First-principles data

a wurtzite Al₀.₈₆Sc₀.₁₄N(0001) film sandwiched between V-terminated VN(111) electrodes under short-circuit conditions (ferroelectric: 8 cation layers, single domain, ordering: zigzag minority-cation chains, electrodes: rock-salt VN strained to the ferroelectric, interfaces: abrupt) was studied in PBEsol on r²SCAN+rVV10 geometries (remark: not checked against measurements), where its out-of-plane electric field in the film (negative when opposite to the polarization) equals 4.8 MV/cm.